- calcium aluminum germanide (CaAl2Ge2) [#139]: DFT (r2SCAN) formation energy -0.33 eV atom⁻¹
- Hg3TeSe2 [Cc], (22-1) surface: DFT (r2SCAN) surface energy 0.21 J/m^2